Calculated properties

Task: estimate the r²SCAN+D4 result for the La2CCl2(0001) surface (space group P-3m1, #164).
Answer: surface energy σ 0.08 J/m²

Q: What does DFT (r2SCAN) give for BaLiSb (space group Pnma, #62)?
A: The density is 4.73 g/cm3, the energy above the convex hull of competing phases is 10 meV per atom and the cohesion energy is 3.19 eV atom⁻¹.